Computed values

Task: estimate the rev-vdW-DF2//r2SCAN+rVV10 result for the reaction NH3(g) → N(surface) + 3/2 H2(g) on N-covered Al(111) at a coverage of 14.5 N atoms/nm², starting from the clean surface (lateral cell area of 0.83 nm²) (remark: r2SCAN+rVV10 missed its lab check; a rebuilt layer, which a real surface needn't reach).
Answer: mean energy change of the reaction on going from zero to this coverage -1.20 eV

Q: What does rev-vdW-DF2//r2SCAN+rVV10 give for the reaction 1/2 Br2(g) → Br(surface) on clean p(2×2)-reconstructed Ge(100) surface with asymmetric (buckled) dimers after uptake of 12.5 Br atoms/nm² (lateral cell area of 1.28 nm²) (remark: r2SCAN+rVV10 missed its lab check on metals; a rebuilt layer, which a real surface needn't reach)?
A: The mean energy change of the reaction on going from zero to this coverage is -1.32 eV and the average reaction energy from 9.4 per nm² to this coverage is -1.08 eV.

Task: estimate the rev-vdW-DF2//r2SCAN+rVV10 result for the reaction Cl(g) → Cl(surface) on Cl-covered NiAl(110) at a coverage of 17.3 Cl atoms/nm², starting from the clean surface (lateral cell area of 0.92 nm²) (remark: r2SCAN+rVV10 missed its lab check; a rebuilt layer, which a real surface needn't reach).
Answer: mean energy change of the reaction on going from zero to this coverage -3.21 eV

Q: What does rev-vdW-DF2//r2SCAN+rVV10 give for the reaction OH(surface) + 1/2 Cl2(g) → Cl(surface) + 1/2 O2(g) + 1/2 H2(g) on hydroxylated monoclinic HfO$_{2}$($\bar{1}$11), with 2.3 terminal OH and 2.3 bridging OH per nm², after replacing 1.5 OH per nm² by Cl (lateral cell area of 1.31 nm²) (remark: not checked against measurements)?
A: The mean energy change of the reaction on going from zero to this coverage is 1.10 eV.

Q: What does rev-vdW-DF2//r2SCAN+rVV10 give for the reaction H(surface) + 1/2 I2(g) → I(surface) + 1/2 H2(g) on Si(100)-(2×1):H (one H on each dimer atom) with 3.4 H per nm² replaced by I (lateral cell area of 1.18 nm²) (remark: r2SCAN+rVV10 missed its lab check on metals)?
A: The mean energy change of the reaction on going from zero to this coverage is -0.97 eV.

Q: What does RPBE//r2SCAN+rVV10 give for the reaction O(surface) + F2(g) → 2 F(surface) + 1/2 O2(g) on F-terminated α-cristobalite SiO$_{2}$(101) surface (4.9 F/nm²) after replacement of 1.8 O atoms per nm² with 2 F each (lateral cell area of 1.63 nm²) (remark: not checked against measurements)?
A: The mean energy change of the reaction on going from zero to this coverage is -3.54 eV.

Q: What does HSE06//r2SCAN+rVV10 give for the reaction H(surface) + HBr(g) → Br(surface) + H2(g) on Si0.5Ge0.5(100)-(2×1), with one H on each dimer atom, after replacing 3.3 H per nm² by Br (1.23 nm² cell) (remark: r2SCAN+rVV10 missed its lab check on metals; one random arrangement of the alloy)?
A: The mean energy change of the reaction on going from zero to this coverage is -0.71 eV and the average reaction energy from 1.6 per nm² to this coverage is -0.70 eV.

Task: estimate the r2SCAN+rVV10 result for the reaction O(surface) + Br2(g) → 2 Br(surface) + 1/2 O2(g) on initially bare rutile TiO2(110), after replacing 2.6 O per nm² by 2 Br each (1.15 nm² cell) (remark: not checked against measurements; a rebuilt layer, which a real surface needn't reach; sensitive to the slab's thickness).
Answer: mean energy change of the reaction on going from zero to this coverage 0.37 eV

Task: estimate the rev-vdW-DF2//r2SCAN+rVV10 result for the reaction H(g) → H(surface) on initially bare Ir(100), after adsorbing 3.4 H per nm² (1.18 nm² cell) (remark: r2SCAN+rVV10 missed its lab check).
Answer: mean energy change of the reaction on going from zero to this coverage -3.09 eV

Q: What does r2SCAN+rVV10 give for the reaction NH2(surface) + 1/2 F2(g) → F(surface) + 1/2 N2(g) + H2(g) on β-Si$_{3}$N$_{4}$(0001) with 6.0 NH$_{2}$ and 6.0 NH per nm², after F-for-NH$_{2}$ exchange at 4.0 per nm² (lateral cell area of 1.50 nm²) (remark: not checked against measurements)?
A: The mean energy change of the reaction on going from zero to this coverage is -2.87 eV.

Task: estimate the HSE06//r2SCAN+rVV10 result for the reaction N(surface) + 3/2 Br2(g) → 3 Br(surface) + 1/2 N2(g) on initially clean AlN(10$\bar{1}$0) with 4.3 nm⁻² of N replaced, each by 3 Br (lateral cell area of 0.93 nm²) (remark: not checked against measurements; a rebuilt layer, which a real surface needn't reach).
Answer: mean energy change of the reaction on going from zero to this coverage -3.30 eV

Task: estimate the r2SCAN+rVV10 result for the reaction OH(surface) + 1/2 F2(g) → F(surface) + 1/2 O2(g) + 1/2 H2(g) on hydroxylated α-Al$_{2}$O$_{3}$(0001) (15.3 μ-OH nm⁻²) after F-for-OH substitution at 10.2 nm⁻² (lateral cell area of 1.37 nm²) (remark: not checked against measurements).
Answer: mean energy change of the reaction on going from zero to this coverage -0.88 eV